Within DFT-r2SCAN, a nitrogen interstitial neighboring titanium replacing silicon in 4H-carborundum (4H polytype, charge -1, on the Si site with 4 C at 1.88 to 1.89 Å and the C site with 4 Si at 1.88 to 1.90 Å) is found to have a Bader charge of Si (mean over 2 atoms 2.9 Å from the defect's centre) of 2.73 e, a Bader charge of C (mean over 2 atoms 3.6 Å from the defect's centre) of -2.75 e and a Bader charge of Si (mean over 2 atoms 3.7 Å from the defect's centre) of 2.74 e.
Within DFT-r2SCAN, a hydrogen interstitial neighboring lanthanum replacing zirconium in zircon (ZrSiO4) (charge 0, atom: Si with 4 O at 1.58 to 1.70 Å, 2.2 Å from the defect) is found to have a Bader charge of Si (ground state) of 3.18 e and a change in the Bader charge of Si (from the perfect crystal) of -0.01 e.